DFT results

FeCm<sub>3</sub>O<sub>6</sub> (space group Cmc2<sub>1</sub>)
functional: HSE
calculated energy gap: 3.7 eV

Mg<sub>3</sub>GaBi<sub>2</sub> (space group C2/m)
functional: r2SCAN+rVV10
remark: metallic, and in good metals electrons carry most of the heat
K/G: 3.74
longitudinal sound velocity v<sub>L</sub>: 3.09 km/s
transverse sound velocity: 1.37 km/s
average speed of sound: 1.55 km/s
Θ<sub>D</sub>: 160 K
κ<sub>ph</sub>,min: 0.39 W/mK